DFT results

crystal  space group  system  functional  result
hcp zinc metal  #194  +1% strain applied along the [0001] axis  GGA-PBE  density of states within about 0.2 eV of the Fermi level 0.194 states/eV per atom; mean Fermi velocity 14.63 10⁵ m/s; uniaxial stress, positive in tension 1.244 GPa
ZnGe2HfO5  P3m1  -  DFT-LDA  theoretical band gap 0.28 eV